DFT results

crystal  symmetry  case  method  remark  work function [eV]
Cu<sub>4</sub>Al  I4/m, #87  (110)-oriented surface, thickness t = 12.2 Å  PBEsol  -  4.39
In<sub>3</sub>Sb<sub>2</sub>  P-3m1, #164  (10-10)-oriented surface, thickness t = 8.5 Å  LDA  doubtful  4.51
CoNiCu<sub>2</sub>  R3m, #160  (11-20)-oriented surface, thickness t = 5.0 Å  PBEsol  -  4.52
CoPS  Pmn21  (100) surface, 13.4 Å film  r2SCAN+rVV10  -  5.10
Sc3RuAg2  P4/mmm  (110) surface, 9.2 Å film  PBEsol  -  3.78
TiRh<sub>2</sub>Al  I4/mmm, #139  (100)-oriented surface, thickness t = 8.2 Å  HSE06  -  4.35
RuNi  P3m1, #156  (11-20)-oriented surface, thickness t = 5.2 Å  PBEsol  -  4.55
Fe<sub>2</sub>NiAs  I4/mmm, #139  (100)-oriented surface, thickness t = 7.0 Å  r2SCAN  -  4.39
SiP<sub>2</sub>  -  selenium replacing phosphorus (SeP) (site 2 of 4) in a sheet, 1-in-32 replacement  r2SCAN  doubtful  4.24
MnSnSb2O8  Cmmm  (010) surface, 10.2 Å film  r2SCAN  not the ground state  5.58
Mg<sub>2</sub>PdAu<sub>6</sub>  C2/m, #12  (010)-oriented surface, thickness t = 3.9 Å  vdW-DF3-opt1  -  4.88
PtAl  -  thin (110)-oriented layer, film thickness ~9 Å  PBEsol  -  4.78
ordered InP<sub>0.4</sub>Sb<sub>0.6</sub>  -  thin (010)-oriented layer, about 9 Å thick, orientation given in the ordered crystal's axes, with aluminum in place of the outermost indium  HSE06  -  4.59
Cu6InSn  P-6m2  (11-20) surface, 5.4 Å film  HISS  -  4.45
Fe2AlSi  P4/mmm  (110) surface, 15.7 Å film  optB86b-vdW  -  4.97
ScBiSe  P4/nmm  (110) surface, 8.1 Å film  r2SCAN  -  3.79